DFT results

Task: estimate the HSE06 hybrid DFT result for interstitial Rh in α-Al2O3 (space group R-3c) (charge 0, spin 1/2, about C1 symmetry, nucleus: O with 4 Al at 1.82 to 2.20 Å and 1 Rh at 2.10 Å, 2.1 Å from the atom with the most spin).
Answer: p-orbital spin population in the atom's PAW sphere 0.043 electrons